We ran r2SCAN on interstitial B at the Σ7 (321)[-111] symmetric tilt grain boundary in bcc W (one B atom per 0.38 nm² of boundary, pulled along its normal at 0 K with the lateral lattice held, 60-site bicrystal 5.5 Å across at its narrowest with boundaries 13 Å apart, strain counted from the clean bicrystal's length) and found that its distance between the B-W neighbours that the load stretches most (at the highest stress) is 3.66 Å, its radius of the largest void, to the nearest nucleus (at the highest stress) is 2.4 Å and its largest lateral slip between neighbouring atoms (at the highest stress) is 0.7 Å.